Simulation summary

crystal  space group  system  theory  remark  result
Al2As7In5  I-4m2, No. 119  neutral indium on the aluminum site, simulation box of 28 atoms  LC-ωPBE  -  calculated width of the largest electronic gap close to EF 5.164 eV; calculated energy of the lowest unoccupied state relative to the highest occupied state 5.164 eV
CuPt6Zr  P4/mmm, No. 123  neutral vacant zirconium site, simulation box of 32 atoms  HISS  -  electronic DOS in a window of about ±0.4 eV centered on the Fermi energy 0.634 states/eV per atom
Al2BiO6Ti  R3, No. 146  ruthenium-on-titanium substitution, site fraction 1/4  vdW-DF2  -  electronic DOS in a window of about ±0.4 eV centered on the Fermi energy 0.247 states/eV per atom; spin polarization near the Fermi level 62.38 %; total spin magnetic moment of the cell 2.004 μB; largest on-site spin moment 0.611 μB
Cu2Ge3O8(100) slab  C2/m, No. 12  9.6 Å thick  r2SCAN+D3(BJ)  not the ground state  electron affinity 5.88 eV
SrNiSnGe2  I4mm  neutral Sr vacancy, 25-atom cell  PBEsol  -  electronic DOS in a window of about ±0.4 eV centered on the Fermi energy 0.393 states/eV per atom
ZnIn5Ga4  C2/m  -  PET-OMat-S (machine-learned potential)  doubtful: it relaxed to a cell whose proportions differ from the given one's by over 8%  volume per atom 23.4 Å^3/atom
AlAs2In2Sb  Cm, No. 8  selenium-on-arsenic substitution (site 2 of 4), 25% Se-doped  HSE06  -  calculated energy of the lowest unoccupied state relative to the highest occupied state 0.000 eV
O5SrV2  P21/m, No. 11  -  HSE06  doubtful  calculated width of the largest electronic gap close to EF 3.308 eV